## otherwise H-covered Si(110), reaction AsH3(g) → AsH2* + H* (dissociative adsorption) at two bonded surface atoms (bare Si and bare Si), 1.25 nm² cell
transition-state theory on HSE06-D3(BJ)//r2SCAN+rVV10 with a ωB97M-V cluster correction results
remark: r2SCAN+rVV10 missed its lab check on barriers
log10[k(800 °C)/s⁻¹], starting from the adsorbed state: 10.1
log10[k(1000 °C)/s⁻¹], starting from the adsorbed state: 10.5

## hydrogen-terminated Si(001)-2×1 surface with one germanium atom on the nearest equivalent top-layer site that is not bonded to the reacting site, reaction H* + H* → H2(g) (recombinative desorption) at neighbouring atoms of two dimers in one row (Si-H and Si-H), slab model with a 2.36 nm² lateral cell
transition-state theory on ωB97M-V//r2SCAN+rVV10 results
remark: r2SCAN+rVV10 missed its lab check on barriers
decadic logarithm of the kinetic constant for passing over the barrier, k in s⁻¹, at 400 °C: -6.9
decadic logarithm of the kinetic constant for passing over the barrier, k in s⁻¹, at 600 °C: -2.0
decadic logarithm of the kinetic constant for passing over the barrier, k in s⁻¹, at 800 °C: 1.0
decadic logarithm of the kinetic constant for passing over the barrier, k in s⁻¹, at 1000 °C: 3.1

## hydrogen-covered (0001) face of 4H-SiC with bilayer-high surface steps, reaction H* + H* → H2(g) (recombinative desorption) at an atom of a step's edge and a top atom bonded to it (C-H and Si-H), slab model with a 2.62 nm² lateral cell
transition-state theory on HSE06-D3(BJ)//r2SCAN+rVV10 results
remark: r2SCAN+rVV10 missed its lab check on barriers
decadic logarithm of the kinetic constant for passing over the barrier, k in s⁻¹, at 1100 °C: 1.2
decadic logarithm of the kinetic constant for passing over the barrier, k in s⁻¹, at 1350 °C: 3.1
decadic logarithm of the kinetic constant for passing over the barrier, k in s⁻¹, at 1600 °C: 4.5

## α-cristobalite SiO2(101) with 4.9 single silanols per nm², reaction O-Hf(NEtMe)3* + N2H4 → O-Hf(NEtMe)2(NHNH2)* + HNEtMe (co-reactant's ligand exchange; following O-H* + Hf(NEtMe)4 → O-Hf(NEtMe)3* + HNEtMe; the grafted Hf is bonded to one O and one OH of the surface), 1.63 nm² cell
transition-state theory on HSE06-D3(BJ)//r2SCAN+rVV10 results
remark: r2SCAN+rVV10 missed its lab check on barriers; a barrierless path may exist; a higher saddle may lie on the way; a lower path may exist
log10[k(400 °C)/s⁻¹], starting from the adsorbed state: 3.3

## Ge(111):H (1 H per top Ge), etch step (*Ge)3GeF + HF(g) + HF(g) → (*Ge)2GeF2 + *GeH + HF(g) (HF breaking the Ge-Ge back bond, with a second HF as the proton's relay), simulation box with 1.25 nm² in-plane area
transition-state theory on HSE06-D3(BJ)//r2SCAN+rVV10 results
remark: r2SCAN+rVV10 missed its lab check on barriers
log base 10 of the per-second reaction rate constant of the adsorbed species at 25 °C: -26.9
log base 10 of the per-second reaction rate constant of the adsorbed species at 250 °C: -10.1
log base 10 of the per-second reaction rate constant of the adsorbed species at 600 °C: -1.2

## bare monoclinic HfO2(-111), reaction AlMe3 → AlMe2* + Me* (dissociative adsorption), simulation box cross-sectional area: 1.31 nm2
transition-state theory on HSE06-D3(BJ)//r2SCAN+rVV10 results
remark: r2SCAN+rVV10 missed its lab check on barriers
base-10 log of the elementary-step rate constant, in s⁻¹, from the adsorbed initial state at 100 °C: 6.1
base-10 log of the elementary-step rate constant, in s⁻¹, from the adsorbed initial state at 200 °C: 7.6
base-10 log of the elementary-step rate constant, in s⁻¹, from the adsorbed initial state at 300 °C: 8.6
base-10 log of the elementary-step rate constant, in s⁻¹, from the adsorbed initial state at 400 °C: 9.2

## 2×1-reconstructed clean Ge(001), reaction C (second layer) + Ge (top layer) → C (top layer) + Ge (second layer) (direct exchange between the top two layers; the two bonded atoms swap places directly, with no adatom or vacancy to help), slab model with a 2.56 nm² lateral cell
transition-state theory on HSE06-D3(BJ)//r2SCAN+rVV10 results
remark: not checked against measurements
decadic logarithm of the kinetic constant for passing over the barrier, k in s⁻¹, at 300 °C: -4.8
decadic logarithm of the kinetic constant for passing over the barrier, k in s⁻¹, at 400 °C: -2.1
decadic logarithm of the kinetic constant for passing over the barrier, k in s⁻¹, at 500 °C: -0.1

## β-Si3N4(0001) with surface densities of 6.0 NH2/nm² and 6.0 NH/nm², etch step (*N)2SiF2 + HF(g) + NH3(g) → (*N)SiF3 + *NH + NH3(g) (HF breaking the Si-N back bond, with NH3 as the proton's relay; once the site has reacted with 1 HF; the site also has a dative bond to *NH2), periodic surface cell, 1.50 nm² in area
transition-state theory on r2SCAN+rVV10 results
remark: this method missed its lab check on barriers
log10 of the kinetic constant in s⁻¹ for the adsorbed molecule passing over the barrier at 25 °C: -13.2
log10 of the kinetic constant in s⁻¹ for the adsorbed molecule passing over the barrier at 250 °C: -2.3
log10 of the kinetic constant in s⁻¹ for the adsorbed molecule passing over the barrier at 600 °C: 3.5